Compound, Symmetry, Functional, Magnetic polarization (J = μ_0M) from r2SCAN [T]
TaFe5C, P4/mmm, r²SCAN, 1.80